compound & case & theory & remark & overall reaction energy per atom removed [eV] \\
\hline
fluorinated alpha-Al2O3(0001), 15.3 F/nm² & reaction Al* + 3 F* + 3 HI(g) → Al vacancy + AlI3(g) + 3 HF(g) at a top Al atom (originally bonded to 3 O and 3 F), simulation cell with a 1.37 nm² cross-section parallel to the surface & rev-vdW-DF2//r2SCAN+rVV10 & r2SCAN+rVV10 missed its lab check on which materials etch & 5.02 \\